Q: What does HSE06+D3(BJ) give for a sheet of ZrSn4S10 (C2/m) (2 layers)?
A: The CBM depth below vacuum is 5.48 eV.

Q: What does r²SCAN give for Ti<sub>3</sub>Rh<sub>4</sub>Ni intermetallic (P4/mmm) (remark: doubtful: the average over energy may be far from the value at the Fermi level itself, and can even change the other way)?
A: The DOS near E<sub>F</sub> (about ±0.4 eV) is 0.833 states/eV per atom.

Task: estimate the HSE result for Ti substituting for Si in Hf5Si3 (P63/mcm) (1 in 12).
Answer: substitution energy 3.27 eV

Q: What does revTPSS give for a neutral vacancy on the S sublattice (site 4 of 4) in ordered Sn<sub>0.2</sub>Ge<sub>0.8</sub>S<sub>0.8</sub>Se<sub>0.2</sub> (Cm) (30-atom supercell, elemental reference states) (remark: doubtful: it includes the strain energy of another functional's geometry)?
A: The energy of formation is 1.66 eV.

Q: What does HSE12s give for the (110) surface of MoCu5 (P4/mmm) (3.6 Å film)?
A: The calculated E<sub>g</sub> is 0.00 eV.

Task: estimate the rev-vdW-DF2 result for a neutral vacancy on the I sublattice in BrHIY (R3m) (28-atom supercell).
Answer: calculated max. energy gap near E<sub>F</sub> 1.903 eV and calculated HOMO-LUMO gap 0.657 eV

Q: What does r²SCAN give for AsBiIn₂ (I4̄2d)?
A: The formation enthalpy is -0.22 eV atom⁻¹.

Task: estimate the r2SCAN+D3(BJ) result for a neutral vacancy on the Se sublattice (site 1 of 3) in palladium niobium selenide PdNb<sub>2</sub>Se<sub>6</sub> (C2/m) (45-atom supercell).
Answer: avg. 1NN radial relaxation around the defect (+ outward, − inward) 0.128 angstrom and largest displacement of a host atom 0.199 angstrom

Task: estimate the GGA-PBEsol result for AsCs<sub>2</sub>PS<sub>6</sub> (Imm2).
Answer: electron effective mass m* 0.71 m_0

Task: estimate the HSE result for the (100) face of ruthenium oxide Ru<sub>2</sub>O<sub>5</sub> (C2/m) (film 7.7 angstroms in thickness).
Answer: vacuum work function 5.95 eV

Q: What does MACE-MPA-0 (machine-learned potential) give for NbMoCr2C2 (P4mm) (remark: without LO-TO splitting)?
A: The highest-frequency Γ mode without LO–TO splitting is 633 cm^-1.

Q: What does TM give for MoN (Pm-3m)?
A: The DOS near E<sub>F</sub> (about ±0.4 eV) is 0.361 states/eV per atom.

Task: estimate the r²SCAN result for BiGeSc<sub>3</sub>Te<sub>2</sub>Y (Pm).
Answer: formation enthalpy -1.20 eV atom⁻¹

Task: estimate the HSE result for a Ca substitutional on Sr (site 1 of 2) in Sb<sub>5</sub>Sr<sub>8</sub>Te (I-4) (1-in-16 replacement).
Answer: DOS near E<sub>F</sub> (about ±0.4 eV) 0.487 states/eV per atom

Q: What does HSE give for the (101) face of Ru<sub>4</sub>RhAl<sub>5</sub> intermetallic (P4/m) (film 10.8 angstroms in thickness)?
A: The vacuum work function is 4.24 eV.

Task: estimate the r²SCAN result for a neutral Pd vacancy (site 5 of 5) in TiPd12Sn3 (P4/mmm) (32-atom cell).
Answer: DOS near E<sub>F</sub> (about ±0.4 eV) 0.303 states/eV per atom

Q: What does HSE give for a (100)-oriented slab of ClNiO<sub>3</sub>Sr<sub>2</sub> (~8 Å thick, outermost Ni replaced by V)?
A: The CBM depth below vacuum is 2.93 eV.

Q: What does GGA-PBEsol give for a neutral Sc vacancy (site 2 of 2) in Sc3In3Ga2N8 (P2/m) (32-atom cell, from the pure elements) (remark: doubtful)?
A: The energy of formation is 7.82 eV.

Q: What does HSE give for RhPtNiAl3 (P4mm)?
A: The DOS near E<sub>F</sub> (about ±0.4 eV) is 0.257 states/eV per atom.

Q: What does HSE give for a Ru substitutional on As (6-fold site) in arsenic triselenide (C2/m) (1-in-12 replacement) (remark: doubtful: it includes the strain energy of another functional's geometry)?
A: The substitution energy is -0.90 eV.

Q: What does rVV10 give for a two-dimensional structure of copper hafnium selenide Cu<sub>2</sub>HfSe<sub>3</sub> (P2<sub>1</sub>/m) (number of layers: 2)?
A: The electron effective mass m* is 0.28 m_0.

Task: estimate the GGA-PBEsol result for the (10-10) face of Ta<sub>2</sub>PtAl<sub>3</sub> intermetallic (P6<sub>3</sub>/mmc) (film 8.9 angstroms in thickness).
Answer: DOS near E<sub>F</sub> (about ±0.2 eV) 0.673 states/eV per atom

Task: estimate the r2SCAN+SOC result for Si substituting for Ga in Nb2GaC MAX phase (P63/mmc) (1 in 8).
Answer: substitution energy 0.12 eV

Q: What does HSE12s give for Co<sub>3</sub>Zn intermetallic (P-6m2)?
A: The calculated E<sub>g</sub> is 0.00 eV.

Task: estimate the DFT-LDA result for a neutral vacancy on the Mo sublattice (next to 6 Te) in ordered W<sub>0.5</sub>Mo<sub>0.5</sub>SSe<sub>0.5</sub>Te<sub>0.5</sub> (P3m1) (36-atom supercell).
Answer: calculated HOMO-LUMO gap 0.000 eV

Task: estimate the HSE result for SrCa3Zn2 (P4/mmm) (remark: doubtful: it includes the strain energy of another functional's geometry).
Answer: formation enthalpy -0.11 eV atom⁻¹

Task: estimate the r²SCAN result for Pt4ZnAu3 (Fmm2).
Answer: mean atomic volume 15.9 Å³ per atom

Task: estimate the r²SCAN result for the (010) face of scandium manganese gallium carbide Sc<sub>2</sub>Mn<sub>2</sub>Ga<sub>2</sub>C (C2/m) (film 8.2 angstroms in thickness) (remark: doubtful: the cells may be in different spin or electronic states, so their differences needn't come from the stated change).
Answer: surface energy per unit area 1.37 J m-2

Task: estimate the HISS+SOC result for the (100) surface of BaAgBi (P4/nmm) (10.0 Å film) (remark: doubtful: the gap is so narrow that the bands may be crossed or inverted).
Answer: calculated E<sub>g</sub> 0.10 eV

Q: What does DFT-LDA give for the hafnium iridium silicide Hf<sub>2</sub>IrSi<sub>2</sub> (P4/mbm)?
A: The DOS near E<sub>F</sub> (about ±0.4 eV) is 0.367 states/eV per atom.

Task: estimate the r²SCAN result for Pt substituting for Au in Mg3Au2Zn (P4/mmm) (1 in 16).
Answer: substitution energy -0.64 eV

Task: estimate the r²SCAN result for a neutral vacancy on the vanadium sublattice in titanium vanadium oxide TiVO<sub>4</sub> (Pnc2) (24-atom supercell).
Answer: DOS near E<sub>F</sub> (about ±0.4 eV) 0.115 states/eV per atom, spin polarization near the Fermi level -50.73 %, net spin magnetic moment per cell 1 μ_B and largest on-site spin moment 0.402 μ_B